rhombohedral WMnF6 (R-3) | r2SCAN+U | magnetization M 0.38 μB/atom
monoclinic manganese pyrovanadate (Mn2V2O7) (P21/c) | r2SCAN+U | magnetization M 0.00 μB/atom